We ran r²SCAN on SrPdCd<sub>4</sub> (P-6m2) and found that its average volume per atom is 23.4 Å³/atom. We ran BEEF-vdW on NbCo<sub>2</sub>B<sub>4</sub> (Immm) and found that its average volume per atom is 8.5 Å³/atom. We ran PET-OMat-S (machine-learned potential) on B<sub>2</sub>NP (P-4m2) ((001) plane strained biaxially by +1%) and found that its average volume per atom is 8.9 Å³/atom. We ran optB88-vdW on Sc<sub>2</sub>Ga<sub>2</sub>AlN<sub>5</sub> (R3m) and found that its average volume per atom is 10.1 Å³/atom. When MgLa<sub>2</sub>GeO<sub>6</sub> (C2/m) is calculated with PBEsol, the average volume per atom is 11.6 Å³/atom. When Mg3Zn2S3Se2 (Cm) is calculated with vdW-DF2, the average volume per atom is 24.3 Å³/atom. When Al4P2AsSb (Amm2) (-0.75% biaxial strain in the (001) plane) is calculated with LDA, the average volume per atom is 22.4 Å³/atom. When YTi2N3 (I4/mmm) is calculated with SevenNet-0 (machine-learned potential), the average volume per atom is 11.4 Å³/atom.